Simulation summary

WMo2SSe5 (Cm), two-dimensional structure, 1 layer by r²SCAN+D3(BJ) (remark: doubtful) → electron affinity (EA) 4.03 eV
palladium tin selenide (PdSnSe4) (C2/m), neutral Se vacancy (next to 1 Pd and 2 Sn), 36-atom cell, from the pure elements by rVV10 → E_form 1.25 eV
Fe3Co4 intermetallic (I4/mmm), neutral Co vacancy (14-fold site), 35-atom cell, Fe-rich by r²SCAN+rVV10 (remark: doubtful: it includes the strain energy of another functional's geometry) → E_form 1.80 eV
NaLi2TeF (P4/mmm) by GGA-PBEsol → Debye temperature from elastic constants 340.1 K
Ti4AlSiC2 (P-6m2), neutral Ti vacancy (site 1 of 2), 32-atom cell, from the pure elements by PET-OMAD-S (machine-learned potential) → E_form 5.49 eV
Ba3NF3 (P2_1/m) by GGA-PBEsol → transverse sound velocity v_t of the polycrystalline aggregate 2.003 km s⁻¹, Debye temperature from elastic constants 237.3 K
lead fluoride (PbF3) (Fm-3m), (001) surface, 18.0 Å film by HSE → theoretical E_g 3.59 eV
titanium nickel antimonide (Ti2Ni9Sb) (P4/mmm) by DFT-LDA → electronic DOS in a window of about ±0.4 eV centered on the Fermi energy 0.492 states/eV per atom